O vacancy decorated with 2 H atoms near the amorphous La2O3/amorphous SiO2 interface (0.5 Å deep in a-La2O3, measured from interface 1) was studied in DFT-HSE06 (remark: one site in one model; a nearby site is lower; a lower state of another sort isn't counted; includes a wider rearrangement of the stack; a lower structure may be missing; the passivant doesn't stay bonded at the defect; an unsure charge correction; not checked against measurements), where its binding energy (positive if bound) relative to 2 separate atoms of interstitial H 3.5 Å into the amorphous SiO2 (Fermi level at the VBM of amorphous La2O3) equals 0.92 eV.